Computed values

## Si₂₇C₁₈O₄₅H₅₄ model of porous organosilicate glass (SiCOH) with two methyls for every three silicon atoms, reaction Si-CH3 + H2 → Si-H + CH4 of one molecule with one Si-CH3 bond, representative scissile bond of 1.84 Å, attacked Si center bearing 3 O and 1 C, departing C bearing 3 H and 1 Si, angled 111°, 111° and 111° from that bond
PBE0-D3(BJ) on r²SCAN+rVV10 geometries results
remark: not checked against measurements; the glass is a bond-switching model
initial-state energy (molecule next to the bond) referenced to the free gas and the bare glass: -0.10 eV

## amorphous Si4O5N2, reaction Si-N + HF → Si-F + H-N of one molecule with one Si-N bond, at one 1.71 Å bond picked as typical, with the attacked Si bonded to 1 O and 3 N, and the leaving N to 3 Si at angles of 113° and 119° to the bond
rev-vdW-DF2 on r²SCAN+rVV10 geometries results
remark: not checked against measurements; a learned potential made the glass
initial-state energy (molecule next to the bond) referenced to the free gas and the bare glass: -0.43 eV

## methyl-terminated OSG (SiCOH) with Me/Si = 1.0 (Si₂₂C₂₂O₃₃H₆₆ cell), reaction Si-CH3 + HCl → Si-Cl + CH4 of one molecule with one Si-CH3 bond, representative scissile bond of 1.84 Å, attacked Si center bearing 3 O and 1 C, departing C bearing 3 H and 1 Si, angled 110°, 111° and 112° from that bond
PBE0-D3(BJ) on r²SCAN+rVV10 geometries results
remark: not checked against measurements; the glass is a bond-switching model
initial-state energy (molecule next to the bond) referenced to the free gas and the bare glass: -0.41 eV

## Si₃₂C₁₆O₄₈H₃₂ model of organosilicate glass (SiCOH) in which one bridge in four is CH₂, reaction Si-C + HCl → Si-Cl + H-C of one molecule with one Si-C bond, for one 1.9 Å Si–C bond selected for low product energy, attacked Si coordinated by 1 O and 3 C, leaving C by 2 H and 2 Si, at 108°, 109° and 117° to the breaking bond
r²SCAN+rVV10 results
remark: not checked against measurements; the glass is a bond-switching model
initial-state energy (molecule next to the bond) referenced to the free gas and the bare glass: -0.24 eV

## amorphous SiCN:H with a hydrogen content of 39 at.% (simulation cell Si₃₆N₂₂C₂₈H₅₄), reaction Si-H + H2 → Si-H + H2 of one molecule with one Si-H bond, single typical site, bond length 1.5 Å, target Si coordination: 1 H, 1 N, 2 C, leaving H coordination: 1 Si
r²SCAN on r²SCAN+rVV10 geometries results
remark: not checked against measurements; the glass is a bond-switching model
initial-state energy (molecule next to the bond) referenced to the free gas and the bare glass: -0.01 eV

## hydrogenated amorphous silicon carbonitride (SiCN:H) with 21% H (modelled as Si46N32C26H28), reaction Si-C + NH3 → Si-NH2 + H-C of one molecule with one Si-C bond, at one 1.91 Å bond picked for a low product, with the attacked Si bonded to 2 N and 2 C, and the leaving C to 1 H and 3 Si at angles of 84°, 114° and 122° to the bond
r²SCAN+rVV10 results
remark: not checked against measurements; the glass is a bond-switching model; this glass's gap and easiest reactions may be those of defects
initial-state energy (molecule next to the bond) referenced to the free gas and the bare glass: 0.53 eV

## SiBCN glass (H atomic fraction 8%, model stoichiometry Si₂₈B₂₄N₅₄C₈H₁₀), reaction Si-N + H2O → Si-OH + H-N of one molecule with one Si-N bond, one site chosen for a low TS energy: bond length 1.86 Å, Si under attack bound to 3 N and 1 C, departing N bound to 3 Si at 107° and 119° from the bond
rev-vdW-DF2 on r²SCAN+rVV10 geometries results
remark: not checked against measurements; the glass is a bond-switching model; this glass's gap and easiest reactions may be those of defects
initial-state energy (molecule next to the bond) referenced to the free gas and the bare glass: -0.76 eV

## Si-rich a-SiN:H with 13 at.% H (Si₅₂N₅₆H₁₆ model), reaction Si-Si + H2O → Si-OH + H-Si of one molecule with one Si-Si bond, local geometry of one site picked for a low-lying saddle point: 2.26 Å bond from the attacked Si (bound to 3 N, 1 Si) to the leaving Si (bound to 3 N, 1 Si, angles to the bond 96°, 109° and 122°)
r²SCAN+rVV10 results
remark: not checked against measurements; the glass is a bond-switching model
initial-state energy (molecule next to the bond) referenced to the free gas and the bare glass: -0.62 eV

## vitreous LaAlO₃, reaction La-O + H2O → La-OH + H-O of one molecule with one La-O bond, at one typical 2.5 Å bond of the attacked LaO8 unit, leaving-group O attached to 1 Al and 3 La, its other bonds at 92°, 98° and 104° to this one
r²SCAN on r²SCAN+rVV10 geometries results
remark: not checked against measurements; a learned potential made the glass; other bonds change too; the search is unsure in glasses with a metal
initial-state energy (molecule next to the bond) referenced to the free gas and the bare glass: -0.36 eV

## a-SiO₂ (normal density, bond-switching model), reaction Si-O + H2O → Si-OH + H-O of one molecule with one Si-O bond, local geometry of one site selected for a low transition state: Si–O 1.62 Å, Si–O–Si 122°, 4 O nearest neighbours at the attacked Si, 2 Si at the leaving O
PBE0-D3(BJ) on r²SCAN+rVV10 geometries results
remark: not checked against measurements; the glass is a bond-switching model
initial-state energy (molecule next to the bond) referenced to the free gas and the bare glass: -0.53 eV

## a-SiC:H with 42 at.% H (modeled as Si₄₀C₄₄H₆₀), reaction Si-Si + NH3 → Si-NH2 + H-Si of one molecule with one Si-Si bond, local geometry of one site picked for a low-lying saddle point: 2.47 Å bond from the attacked Si (bound to 3 C, 1 Si) to the leaving Si (bound to 3 C, 1 Si, angles to the bond 101°, 110° and 119°)
rev-vdW-DF2 on r²SCAN+rVV10 geometries results
remark: not checked against measurements; the glass is a bond-switching model
initial-state energy (molecule next to the bond) referenced to the free gas and the bare glass: 0.84 eV

## hydrogenated amorphous silicon nitride (SiN:H) with 20% H (modelled as Si44N62H26), reaction Si-H + NH3 → Si-NH2 + H2 of one molecule with one Si-H bond, at one 1.48 Å bond picked for a low transition state, with the attacked Si bonded to H at 1.48, N at 1.72, N at 1.73 and N at 1.75 Å, and the leaving H to 1 Si
r²SCAN+rVV10 results
remark: not checked against measurements; the glass is a bond-switching model
initial-state energy (molecule next to the bond) referenced to the free gas and the bare glass: 0.27 eV